Simulation summary

According to optB88-vdW, TiHfPbSrO6 (Pm) (P = 6 GPa) has a reciprocal of the direction-averaged inverse hole effective mass of 1.591 m_e.

According to PET-OMat-S (machine-learned potential), SnSi5Ge6 (P3m1) (-3% biaxial strain in the (0001) plane) has a total energy per atom referenced to zero strain of 21.37 meV/atom and a mean biaxial stress (tension positive) of -5.096 GPa.

According to GFN1-xTB (tight binding), NbWMo2S8 (niobium tungsten molybdenum sulfide) (Imm2) (+3% biaxial strain parallel to (010)) has a density of states within about 0.4 eV of the Fermi energy of 0.325 states/eV per atom.

According to DFT-PBEsol, K2BiCPO7 (P21/m) (+4.5% uniaxial strain along [100]) has a calculated band gap of 4.0 eV.

According to DFT-PBEsol, Mg14LiSbO16 (P4/mmm) (-0.75% biaxial strain parallel to (110)) has a total energy per atom referenced to zero strain of 1.338 meV/atom and a mean biaxial stress (tension positive) of -2.623 GPa.

At the DFT-PBEsol level, NbTaLiCsO6 (R3m) shows a calculated band gap of 2.8 eV.

According to DFT-PBEsol, BaSr2Ti3O9 (barium strontium titanium oxide) (P4/mmm) (uniaxial [110] strain of +3%, laterally clamped) has an avg. NN distance rNN of 2.129 Å, a shortest Ba nearest-neighbour distance of 2.773 Å and a maximum first-shell bond length around barium of 2.856 Å.

At the DFT-PBE level, TiSi2O6 (C2) (-2.4% uniaxial strain parallel to [010]) shows a maximum first-shell bond length around silicon of 1.636 Å and a ⟨ε⊥⟩ of -0.009 %.

According to PBE0, HgNa2GeO4 (Pmm2) (P = 4.5 GPa) has a calculated minimum direct energy gap of 1.865 eV.

According to DFT (LDA), BAl3As4 (Amm2) has a calculated band gap of 0.4 eV.

At the DFT-PBE level, HfSi5N8 (Pm) shows a calculated minimum direct energy gap of 3.117 eV.

According to DFT-r2SCAN, Mn3CsAs5O19 (Cm) has a maximum spin magnetic moment on a single atom of 2.910 Bohr magnetons.

At the DFT (LDA) level, a freestanding sheet of MoSSe (in-plane strain: +4.8%, biaxial) shows an electron affinity (EA) of 4.7 eV.

At the PBE+D3(BJ) level, Mo4SSe4Te3 (P3m1) shows a lowest optical phonon frequency at Γ (imaginary shown as negative) of 19.79 cm-1.

At the DFT-PBE level, Ba2ScBiO6 (P4/mmm) shows a mean atomic volume of 15 Å^3/atom.

At the EAM (force field) level, the Co-Fe compound CoFe3 (P4/mmm) (-0.75% biaxial strain parallel to (001)) shows a total energy per atom referenced to zero strain of 0.712 meV/atom and a mean biaxial stress (tension positive) of -1.284 GPa.

According to PET-OMat-S (machine-learned potential), NbTaCN (Pmm2) (+1.2% biaxial strain parallel to (010)) (remark: without LO-TO splitting) has a highest optical phonon frequency at Γ of 605 cm-1.

At the SevenNet-0 (machine-learned potential) level, the Co-Pt-Ni compound CoPtNi2 (P2/m) shows an E_f of 0.0 eV atom⁻¹.

According to RPBE, MnGa2O4 (manganese gallium oxide) (Fd-3m) (remark: not the ground state) has a total magnetic moment per atom of 0.7 μB/atom.

At the PET-OMAD-S (machine-learned potential) level, LaLuAl2O6 (R32) (+2% biaxial strain in the (0001) plane) shows a total energy per atom referenced to zero strain of 11.80 meV/atom and a mean biaxial stress (tension positive) of 8.604 GPa.

At the DFT-PBE level, Li2O (lithium oxide) (Fm-3m) shows a density of 2.004 g/cm3, an avg. NN distance rNN of 2.003 Å, a cell parameter a of 4.627 Å and a ⟨dNN⟩ (O site, 8-fold coordination) of 2.003 Å. As measured, it has a density of 2013 kg/m³, or 2.013 g/cm³ (298 K) and a = 4.62 Å (fluorite, X-ray diffraction).

According to DFT-PBE, RuIrSi4 (ruthenium iridium silicide) (P4/mmm) (-1% biaxial strain parallel to (110)) has a mean atomic volume of 15 Å^3/atom.

At the DFT-PBEsol level, Pd2BaPAs (P4/mmm) (+2% biaxial strain parallel to (001)) (remark: doubtful) shows a density of states within about 0.2 eV of the Fermi energy of 0.363 states/eV per atom.

According to DFT-r2SCAN, LiSrNiF6 (lithium strontium nickel fluoride) (P-31c) has a maximum spin magnetic moment on a single atom of 2.220 Bohr magnetons.